Computed values

With B2GP-PLYP-D3(BJ)//ωB97X-D3(BJ), we obtain for electron-impact ion-pair formation from gas-phase SiH2FBr giving SiHFBr⁺ and H⁻ (remark: not checked against measurements) a thermodynamic energy threshold E_thr at 0 K of 11.23 eV.
With B2GP-PLYP-D3(BJ)//ωB97X-D3(BJ), we obtain for the gas-phase dissociative electron attachment e⁻ + AlMeBr2 → AlMeBr⁻ + Br (remark: not checked against measurements) a thermodynamic energy threshold E_thr at 0 K of 2.78 eV.
With B2GP-PLYP-D3(BJ)//ωB97X-D3(BJ), we obtain for the gas-phase dissociative electron attachment e⁻ + TaO(OMe)3 → Ta(OMe)3⁻ + O (remark: not checked against measurements; spin-contaminated) a thermodynamic energy threshold E_thr at 0 K of 8.53 eV.
With PBE0-D3(BJ)//ωB97X-D3(BJ), we obtain for the gas-phase dissociative electron attachment e⁻ + C6H5Cl → C6H4Cl (SMILES Clc1[c]cccc1) + H⁻ (parent molecule: chlorobenzene) (remark: not checked against measurements) a thermodynamic energy threshold E_thr at 0 K of 4.15 eV.